Simulation summary

formula, case, functional, remark, log10 kf(200 °C) in s⁻¹, log10 kf(300 °C) in s⁻¹, log10 kf(400 °C) in s⁻¹, "log10 of the reverse rate constant in s⁻¹ at 300 °C, per site at unit coverages", "base-10 logarithm of the reaction probability per incident gas molecule at 300 °C, if not blocked by the layer"
reaction SiHCl3* → SiHCl2* + Cl* on Si-terminated PtSi(011) (axes b < a < c) precovered with 3.8 CH2CHCH2 per nm², surface cell area 1.58 nm², harmonic transition-state theory on r2SCAN+rVV10//rev-vdW-DF2, "the same calculation in rev-vdW-DF2 missed its lab check on clean surfaces' barriers; the barrier may be too high, as the path starts above the reactants' lowest state; the layer rearranges into a higher form than its reference, and a lower one may exist; DFT didn't follow the whole path", -6.9, -3.7, -1.4, -10.4, -16.0